Calculated properties

| Crystal | Symmetry | Case | Method | Result |
|---|---|---|---|---|
| hexagonal Sc2Co3Si | P63/mmc, hexagonal | - | DFT-r2SCAN | ⟨ε_2^inter⟩ (λ = 800–2500 nm) 39.7; mean absorption cross section per unit volume of a small sphere in water at wavelengths from 700 to 1350 nm 3.9 μm² per μm³; mean absorption cross section per unit volume of a small sphere in water at wavelengths from 400 to 700 nm 13.3 μm² per μm³ |
| C15 GdNi2 | - | - | DFT-r2SCAN | atomic volume 15.2 Å³ per atom |
| Sr4ZrN4 | P-1 | temperature: 600, bands: hse06, doping: 19 | Boltzmann transport at a constant relaxation time (r2SCAN's bands fitted to HSE06's, with spin-orbit coupling) | Seebeck coefficient at 600 K and a hole concentration of 10¹⁹ cm⁻³ in the constant relaxation time approximation 507 μV K⁻¹; conductivity mass of holes (p = 10¹⁹ cm⁻³, T = 600 K) 2.95 m_e; N_v*K* for 10¹⁹ holes/cm³ at T = 600 K 0.8; maximum p-type power factor at 600 K (τ = 10 fs) 13.3 μW/(cm K²); maximum p-type power factor along the best axis at 600 K (τ = 10 fs) 25.7 μW/(cm K²); peak σS² along the most favourable axis relative to σS² along the least favourable axis at equal p-type doping (600 K) 5.8 |
| hexagonal HfMoN2 | P63/mmc, hexagonal | - | DFT-r2SCAN | calculated energy gap 0.00 eV |